Calculations on a film of orthorhombic BiF₃(101) on rhombohedral Sb₂Te₂Se(0001), fit 2 with r2SCAN+rVV10 yield a work of separation W_sep of 0.278 J/m^2, a minimum distance across the interface d_min of 3.07 Å and an interfacial dipole energy of 0.503 eV.

With r2SCAN+rVV10, we obtain for P63/mmc Hf(0001) on R-3m Th3N4(0001) a minimum distance across the interface d_min of 2.14 Å and an interfacial dipole energy of 1.37 eV.